First-principles data

NaOH (sodium hydroxide) (space group #57); DFT-r2SCAN; ρ<sub>calc</sub>: 2.34 g/cc; energy relative to competing phases: -135 meV atom⁻¹; E<sub>coh</sub>: 3.52 eV atom⁻¹ [experimental value: NaOH (Cmcm): density = 2.03 g/cm³, cohesive energy = 3.4539 eV per atom (298 K)]